r²SCAN gives VO2F (P21/c) an electronic dielectric constant of 4.45.
r²SCAN gives Be3O2F2 (Cmc21, #36) an electronic dielectric constant of 2.36.
r²SCAN predicts that monoclinic double perovskite Sr2LuTaO6 has an electronic dielectric constant of 4.12, a lowest zone-centre optical mode frequency of 84 cm^-1 and a maximum phonon frequency ω_max at Γ (with NAC) of 812 cm^-1.
HSE predicts that Rb3YCl6 (R-3c, #167) has an electronic dielectric constant of 2.27, a lowest zone-centre optical mode frequency of 34 cm^-1 and a maximum phonon frequency ω_max at Γ (with NAC) of 282 cm^-1.
r²SCAN predicts that LiCN (P63mc) has an electronic dielectric constant of 2.18, a lowest zone-centre optical mode frequency of 63 cm^-1 and a maximum phonon frequency ω_max at Γ (with NAC) of 2158 cm^-1.
r²SCAN gives Ti2O3Cl2 (I213) an electronic dielectric constant of 2.60, a lowest zone-centre optical mode frequency of 27 cm^-1 and a maximum phonon frequency ω_max at Γ (with NAC) of 997 cm^-1.
r²SCAN gives AsSeI (P3m1, #156) an electronic dielectric constant of 13.50.
r²SCAN gives AgBrCl (C2/m) an electronic dielectric constant of 6.12.
r²SCAN predicts that MgBeSi2N4 (Pc) has an electronic dielectric constant of 4.19, a lowest zone-centre optical mode frequency of 241 cm^-1 and a maximum phonon frequency ω_max at Γ (with NAC) of 1070 cm^-1.
r²SCAN predicts that Li2HgSc2Te5 (R3m, #160) has an electronic dielectric constant of 9.83.
HSE gives RaBaHf2O6 (Fm-3m, #225) an electronic dielectric constant of 4.17, a lowest zone-centre optical mode frequency of 95 cm^-1 and a maximum phonon frequency ω_max at Γ (with NAC) of 804 cm^-1.
r²SCAN gives NaOCN (R3m, #160) an electronic dielectric constant of 2.14, a lowest zone-centre optical mode frequency of 123 cm^-1 and a maximum phonon frequency ω_max at Γ (with NAC) of 2342 cm^-1.
r²SCAN predicts that RbTaF6 (Fm-3m, #225) has an electronic dielectric constant of 1.66, a lowest zone-centre optical mode frequency of 14 cm^-1 and a maximum phonon frequency ω_max at Γ (with NAC) of 693 cm^-1.
r²SCAN predicts that PNH2Br3 (P-1, #2) has an electronic dielectric constant of 4.04.
r²SCAN predicts that MgCN2 (R-3m, #166) has an electronic dielectric constant of 3.22.
r²SCAN predicts that AuMo2S4Br (Pmm2, #25) has an electronic dielectric constant of 9.17.
r²SCAN predicts that CsH4F5 (Fdd2) has an electronic dielectric constant of 1.78, a lowest zone-centre optical mode frequency of 37 cm^-1 and a maximum phonon frequency ω_max at Γ (with NAC) of 3454 cm^-1.
r²SCAN predicts that CsBiO2 (P21/c) has an electronic dielectric constant of 3.97.
r²SCAN gives HT-CuCN (R3m, #160) an electronic dielectric constant of 3.84, a lowest zone-centre optical mode frequency of 184 cm^-1 and a maximum phonon frequency ω_max at Γ (with NAC) of 2214 cm^-1.
r²SCAN predicts that BaAc2Si2O8 (R-3m, #166) has an electronic dielectric constant of 3.65, a lowest zone-centre optical mode frequency of -45 cm^-1 and a maximum phonon frequency ω_max at Γ (with NAC) of 1005 cm^-1.
r²SCAN predicts that AlN2Cl3 (P63mc) has an electronic dielectric constant of 2.31.
r²SCAN gives cubic CaZrF6 (Fm-3m) an electronic dielectric constant of 1.90, a lowest zone-centre optical mode frequency of 18 cm^-1 and a maximum phonon frequency ω_max at Γ (with NAC) of 629 cm^-1.
r²SCAN gives Li2MgSiO4 (I-42m, #121) an electronic dielectric constant of 2.62, a lowest zone-centre optical mode frequency of 280 cm^-1 and a maximum phonon frequency ω_max at Γ (with NAC) of 1001 cm^-1.
r²SCAN gives scheelite-type HfSiO4 an electronic dielectric constant of 4.02, a lowest zone-centre optical mode frequency of 152 cm^-1 and a maximum phonon frequency ω_max at Γ (with NAC) of 1026 cm^-1. Experimentally, HfSiO4 (phase not stated) has an electronic permittivity of 3.8.